Calculations on ZrSnS3 (Pnma) with PBE0 (remark: the highest polar mode's) yield a TO phonon at Γ of 342 cm⁻¹. Experimentally, CsCl (Pm-3m) has a zone-centre TO phonon of 101 cm⁻¹ (table mostly at 300 K). Calculations on α-cesium chloride with DFT-r2SCAN yield a TO phonon at Γ of 94.6 cm⁻¹. In the lab, CdF2 (Fm-3m) shows a zone-centre TO phonon of 202 cm⁻¹ (fluorite, infrared-active F1u mode). Calculations on fluorite cadmium fluoride with r²SCAN+rVV10 yield a TO phonon at Γ of 234 cm⁻¹. Calculations on YAG (YAG) (Ia-3d) with r²SCANh (remark: the highest polar mode's) yield a TO phonon at Γ of 799 cm⁻¹. Experimentally, CdTe (F-43m) has a zone-centre TO phonon of 141 cm⁻¹ (300 K, neutron scattering). Calculations on cadmium telluride with AM05 yield a TO phonon at Γ of 137 cm⁻¹. With r²SCAN+rVV10, we obtain for pyrochlore La2Hf2O7 (Fd-3m) (remark: the highest polar mode's) a TO phonon at Γ of 502 cm⁻¹. With PBE+D3, we obtain for rutile SnO2 (P42/mnm) (remark: the highest polar mode's) a TO phonon at Γ of 569 cm⁻¹. In the lab, CuBr (F-43m) shows a zone-centre TO phonon of 133 cm⁻¹ (zincblende, single crystal, Raman scattering). Calculations on γ-copper(I) bromide with revPBE+D3 yield a TO phonon at Γ of 148 cm⁻¹. With PBEsol+U, on the crystal relaxed again in that, with a U of 3.9 eV on Mn and 6.2 eV on W, we obtain for hübnerite (manganese tungstate) (remark: the highest polar mode's) a TO phonon at Γ of 837 cm⁻¹. With r²SCAN+U, we obtain for tetragonal spinel manganese(II,III) oxide (remark: the highest polar mode's) a TO phonon at Γ of 598 cm⁻¹. With DFT (LDA), we obtain for NdGaO3 (Pnma) (remark: the highest polar mode's) a TO phonon at Γ of 601 cm⁻¹. Experiment gives YbTe (Fm-3m) a zone-centre TO phonon of 98 cm⁻¹ (IR). Calculations on NaCl-type ytterbium telluride with PBE+D3 yield a TO phonon at Γ of 126 cm⁻¹. With DFT-PBE, we obtain for nickel tungstate (P2/c) (remark: the highest polar mode's) a TO phonon at Γ of 799 cm⁻¹. When ZnTe (F-43m) is measured, the zone-centre TO phonon is 180 cm⁻¹ (zincblende, infrared absorption). Calculations on zinc telluride with DFT-r2SCAN yield a TO phonon at Γ of 176 cm⁻¹. Measurements on RbI (Fm-3m) find a zone-centre TO phonon of 74.3 cm⁻¹ (table mostly at 300 K). With vdW-DF3-opt2, we obtain for B1 rubidium iodide a TO phonon at Γ of 81.5 cm⁻¹. When SrCl2 (Fm-3m) is measured, the zone-centre TO phonon is 147 cm⁻¹ (fluorite). With r²SCAN0, we obtain for fluorite-type SrCl2 (Fm-3m) a TO phonon at Γ of 142 cm⁻¹. Calculations on rutile-type manganese(II) fluoride with r²SCAN+U, with HSE06's ε∞ (remark: the highest polar mode's) yield a TO phonon at Γ of 360 cm⁻¹. Measurements on TlBr (Pm-3m) find a zone-centre TO phonon of 43 cm⁻¹ (infrared reflectivity oscillator fit). With revPBE, we obtain for B2 thallium bromide (remark: negative for an imaginary frequency, so the structure is unstable in this method) a TO phonon at Γ of -24.7 cm⁻¹. With r²SCAN+D3, we obtain for rock-salt chromium nitride a TO phonon at Γ of 394 cm⁻¹. With HSE06+D3, we obtain for chalcopyrite copper iron sulfide (remark: D3 may have made this false; the highest polar mode's) a TO phonon at Γ of 380 cm⁻¹. With optB88-vdW, we obtain for zinc-blende manganese sulfide a TO phonon at Γ of 290 cm⁻¹. In experiments on ZnSe (F-43m), the zone-centre TO phonon is 6.12 THz (zincblende). With HSEsol, we obtain for zinc-blende ZnSe (F-43m) a TO phonon at Γ of 212 cm⁻¹. In experiments on EuTe (Fm-3m), the zone-centre TO phonon is 111.7 cm⁻¹ (2 K, IR measurements). Calculations on rock-salt europium telluride (Fm-3m) with vdW-DF-cx yield a TO phonon at Γ of 123 cm⁻¹. As measured, BN (F-43m) has a zone-centre TO phonon of 1056 cm⁻¹ (cubic, polycrystal, 300 K, Raman). With revPBE, we obtain for boron nitride (F-43m) a TO phonon at Γ of 1015 cm⁻¹. Measurements on CaF2 (Fm-3m) find a zone-centre TO phonon of 257 cm⁻¹ (fluorite). Calculations on fluorite calcium fluoride with rVV10 yield a TO phonon at Γ of 257 cm⁻¹. As measured, AgF (Fm-3m) has a zone-centre TO phonon of 170 cm⁻¹ (NaCl structure). Calculations on NaCl-type silver fluoride with SCAN yield a TO phonon at Γ of 192 cm⁻¹. With BLYP, we obtain for cubic strontium titanate (remark: the highest polar mode's) a TO phonon at Γ of 497 cm⁻¹. With DFT-PBEsol, we obtain for tetragonal sodium thioantimonate (P-42_1c) (remark: the highest polar mode's) a TO phonon at Γ of 380 cm⁻¹. With revPBE+D3, we obtain for 3R-copper gallium oxide (remark: the highest polar mode's) a TO phonon at Γ of 609 cm⁻¹. Calculations on alpha-potassium bifluoride with r²SCANh (remark: the highest polar mode's) yield a TO phonon at Γ of 1357 cm⁻¹. With revPBE, we obtain for cesium tin(IV) iodide (Fm-3m) (remark: the highest polar mode's) a TO phonon at Γ of 145 cm⁻¹. In experiments on AlAs (F-43m), the zone-centre TO phonon is 364 cm⁻¹ (zincblende). With vdW-DF3-opt2, we obtain for aluminum arsenide a TO phonon at Γ of 350 cm⁻¹.